β-Si₃N₄, Hf–Hf complex (Hf_{Si}–Hf_{Si}), charge -1, spin 1/2, about C1 symmetry, nucleus: Si with 4 N at 1.68 to 1.74 Å, 3.24 Å from the atom with the most spin
functional: r2SCAN on HSE06 geometries
integrated spin magnetization in the atom's Voronoi volume: 0.001 electrons

layered hexagonal (held flat) ZnO with Ca on 8.33% of the cation sites, clamped to the wurtzite phase's (0001) plane at -1% biaxial strain, one quasi-random Zn44Ca4O48 cell
functional: r2SCAN+rVV10
volume per cation: 21.58 Å³
ratio of the c to the a lattice parameter: 1.467
σin-plane, mean (+ tensile, − compressive): -16.3 GPa

O vacancy near the interface of a SiO₂ layer on the polar faces of Al₀.₂₅Ga₀.₇₅N, 1.4 Å into the amorphous SiO2 from interface 1, the metal face, (0001), of Al0.25Ga0.75N against SiO2, at a site bonded to 1 Ga + 2 Si
functional: HISS
remark: one site in one model; a metastable level in HSE06; includes a wider rearrangement of the stack; the same calculation in HSE06 missed its lab check
thermodynamic charge transition level ε(-1/-2) referenced to the Al₀.₂₅Ga₀.₇₅N valence band maximum: 3.51 eV

tetragonal rutile SnO₂, Al–In complex (Al_{Sn}–In_{Sn}), in its lowest form at each charge
functional: DFT-r2SCAN
remark: the pair may not be bound; not checked against measurements
double acceptor level (-/2-) above Ev: 0.64 eV
pressure coefficient of ε(-1/-2) − EV: 5 meV/GPa
d(EC − ET)/dp, -1/-2 level: 48 meV/GPa

4H-SiC, Cd replacing Si (Cd_{Si}), 4H polytype, charge -1, spin 1/2, on the hexagonal site of Si, about C1 symmetry, nucleus: C with 4 Si at 1.88 to 1.89 Å, 2.87 Å from the atom with the most spin
functional: DFT-HSE06
principal ¹³C hyperfine coupling constant of smallest magnitude: 4.43 MHz
¹³C hyperfine principal value A2 (intermediate in magnitude): 4.59 MHz
principal ¹³C hyperfine coupling constant of largest magnitude: 30.0 MHz
core spin-polarisation contribution to the ¹³C Fermi contact term: -9.51 MHz

a-GaZnO (Ga:Zn = 1:1), O atom (neighbours Zn at 1.94 Å (which has 4 O), Zn at 2.03 Å (4 O), Zn at 2.03 Å (4 O), Zn at 2.06 Å (3 O); 2.98 Å from the defect) at interstitial H (charge -1; as H on metal; nearest metals Zn at 1.7 Å, Zn at 1.8 Å, Zn at 2.3 Å, Zn at 2.4 Å and Zn at 2.7 Å)
functional: r2SCAN ΔSCF
remark: not checked against measurements; a learned potential made the glass; usually not the lowest form at this charge; includes a lasting rearrangement of the glass; without the cell's charged background, about 0.2 eV higher per unit of positive charge
O 1s XPS binding energy shift vs. the mean over O atoms in the defect-free film: -0.50 eV

the aqueous cleavage of the Si-N bond of Si(OSiH3)(NH2)2-NHSiH3 (a cluster model of silicon oxynitride) by water (helped by NH3), 3 further explicit waters, etchant at 1 mol/L, associative path
functional: LC-ωPBE-D3(BJ)/SMD//B3LYP-D4
remark: this method missed its lab check; the change with temperature is unreliable; probably overstates the barrier, as another protonated group would leave first; ωB97M-V's Si-N barriers are far below those from measured etch rates
log10 of the pseudo-first-order Eyring rate constant per bond in s⁻¹ at 80 °C and 1 mol/L etchant: 3.8

clean (110) surface of InP, etch step *InBr + Br2(g) → *InBr-Br + Br (on 1 P), where Br is shared with In (Br2 splitting its Br-Br bond; once the site has reacted with 1 Br2), 1.47 nm² cell
functional: ωB97M-V//r2SCAN+rVV10
remark: not checked against measurements; a higher saddle may lie on the way; a lower path may exist; the saddle covers only a later part of the step
activation energy from the initial state: 0.60 eV
apparent activation barrier relative to the separated reactants: -1.78 eV

the aqueous equilibrium [Cu(C2H3O2)2(H2O)3] + C2H3O2⁻ ⇌ [Cu(C2H3O2)3(H2O)2]⁻ + H2O, ligand, in any protonation state: acetate
functional: ωB97M-V/C-PCM//B3LYP-D4 with no outer waters
remark: the same calculation in ωB97M-V/SMD missed its lab check
log10 of the stability constant at 25 °C: 6.6

HCl-induced Ge–O bond scission in GeF₃-OSi(OH)₃ (a cluster representing germanium silicate) in water, 3 further explicit waters, etchant at 1 mol/L, its parts already together, associative path
functional: r2SCAN-D4/SMD//B3LYP-D4
remark: this method missed its lab check; the change with temperature is unreliable
lg(k/s⁻¹) per bond from Eyring theory at 80 °C and c(preassociated etchant) = 1 mol/L: 8.5

clean Si₀.₅Ge₀.₅(100)-p(2×2) with buckled dimers, Cl atom (bonded to Si, and to Si of the surface) of intact adsorbed Si2Cl6, coverage 0.82 per nm²
functional: r2SCAN ΔSCF on r2SCAN+rVV10 geometries
remark: its lab check passed, but had no case like this; one random arrangement of the alloy; at best metastable, as a reacted form is lower
binding energy Eb of the chlorine 2p3/2 level with respect to the vacuum level of the surface without adsorbates (calibrated to one measured line): 204.72 eV

NbAl₃ (I4/mmm), D022 structure, under a constant hydrostatic tension of 2 GPa, in tension along [001], other stresses relaxed, stress and strain counted from the hydrostatic state
functional: DFT-r2SCAN
remark: not checked against measurements; in r2SCAN an instability sets in before the peak
ideal tensile strength (first maximum of the true stress): 30.4 GPa
critical engineering strain εc at peak tensile stress: 25 %

C (Fd-3m), Zr on C's site, net spin 1 μB at charge +1 and 0 μB at charge 0
functional: DD-r2SCAN
remark: from an extrapolated curve; such barriers missed their lab check, and real ones can be far lower
classical barrier to hole trapping by the defect in charge state 0, from configuration-coordinate curves: 0.13 eV

adsorbate-free Ru(0001), band of the bend of CH bonded to two C and two Ru (mixed with the bend of CH bonded to two C and Ru; the highest in wavenumber of 3 such; one mode per cell) at the reacting site after the step RuCp2 → C10H9Ru* + H* (RuCp2 dissociates at a C-H bond of a ring), 1.0 nm² cell
functional: r2SCAN+rVV10
remark: the product may have lower forms
contribution of the assigned motion to the band: 57 %

reaction SiH3CH3* → CH3* + SiH3* on Ru/Si-terminated CsCl-type RuSi(110) precovered with 6.2 CO per nm², 0.97 nm² cell
functional: harmonic transition-state theory on RPBE//rev-vdW-DF2
remark: it may split as it lands; the surface itself rearranges
lg(k_fwd/s⁻¹) at 200 °C: -5.3
lg(k_fwd/s⁻¹) at 300 °C: -2.2
lg(k_fwd/s⁻¹) at 400 °C: 0.0

(110) ZnF₂ with one additional ZnF₂ unit, reaction Zn* + 2 F* + H(Me2amd)(g) → ZnF(Me2amd)(g) + HF(g) (Me2amd = N,N'-dimethylacetamidinate) at the added Zn atom (originally bonded to 5 F), 1.65 nm² cell
functional: ωB97M-V//r2SCAN+rVV10
remark: r2SCAN+rVV10 missed its lab check on which materials etch
overall ΔE per removed atom: 2.27 eV